Calculated properties

Compound  System  Method  Remark  E_mix (reference: ScSbSeTe2 and ScAsSeTe2 sheets of the same type) [meV/atom]
Sc3Sb2AsSe3Te6  sheet  PBE  doubtful: the cell and its end members may not have kept one structure  -0.876